compound & case & theory & remark & log10 of the rate constant of the reaction from the adsorbed state in s⁻¹ (250 °C) \\
\hline
OH-terminated amorphous HfO$_{2}$ (6.7 OH nm⁻²) & reaction GaCl3 → GaCl2* + Cl* at a full inhibitor layer of aniline (bound by aniline + OH* → C6H6N* + H2O; 4.2 per nm²), 1.19 nm² cell, gas at 10 Pa & transition-state theory on optB88-vdW//r2SCAN+rVV10 & not checked against measurements; from a constrained structure, not a true saddle; one patch of a glass that a learned potential made; the constraint may raise the top; with estimated vibrations & 1.7 \\